DFT results

amorphous InGaZnO4, O atom (bonded to 1 In, 1 Ga and 1 Zn; 3.63 Å from the defect) at interstitial H (charge -1; as a hydroxyl; nearest metals Zn at 2.5 Å, Ga at 2.6 Å, Ga at 2.6 Å, Zn at 2.7 Å and In at 3.0 Å)
functional: HSE06 on r²SCAN geometries
remark: such values missed their lab check; a learned potential made the glass; it may ionize in a larger cell; metals trap two of the electrons, and in HSE06 such forms are almost never as stable as charge +1; includes a lasting rearrangement of the glass
¹⁷O QCC (C_Q): 5.80 MHz